{"formula": "Hf2ZrS2Se4", "sg": "P-3m1", "xc": "optB88-vdW", "enthalpy of formation [eV/atom]": -1.58}
{"formula": "Pt2PdFe", "sg": "P4/mmm", "case": "+1.5% [110] uniaxial strain", "xc": "LDA", "magnetic moment per atom [Bohr magnetons per atom]": 1.04}